With r²SCAN, we obtain for W₂TiScB₆ (I4₁md) a theoretical density of 9.14 g/cm^3, an energy relative to competing phases of 23 meV/atom, a cohesion energy of 6.94 eV per atom and a N(EF) of 0.18 per eV per atom.
With an optimally tuned hybrid (PBE-based), we obtain for LuI₃ (R3̄) a short-range HFX fraction αSR (tuned) of 45.1 % and a mean-square spread of the Wannier orbital chosen for optimal tuning of 2.42 Å².